Computed values

alpha-AlF3 (01-12), 6-fold coordinated site, ligand transfer F* + AlCl(CH3)2 → CH3* + AlFCl(CH3), which hands CH3 to a top Al atom (originally bonded to 6 F; already with 2 CH3 in place of as many F), 1.92 nm^2 surface supercell | HSE06-D3(BJ)//r²SCAN+rVV10 (remark: r2SCAN+rVV10 missed its lab check on barriers; a higher saddle may lie on the way; a lower path may exist; other bonds change too; the barrier may be largely the molecule's release from another site) | activation energy from the adsorbed state 1.23 eV | ETS − E_separated reactants -0.81 eV | barrier for the reverse step, starting from an intermediate 0.74 eV | effective activation energy Ea,eff (largest uphill climb from any state to a later one, desorption included) 2.76 eV
zinc-blende GaP in F-43m, Zn on Ga's site next to interstitial H, charge -1, spin 1/2, about Cs symmetry, nucleus: P with 4 Ga at 2.36 to 2.38 Å, 2.38 Å from the atom with the most spin | HSE06 (remark: this charge is never the stable one; the isotropic part lacks core polarization) | weakest principal phosphorus-31 hyperfine coupling 109 MHz | median-magnitude eigenvalue of A(³¹P) 112 MHz | largest-magnitude principal value of the ³¹P hyperfine tensor 153 MHz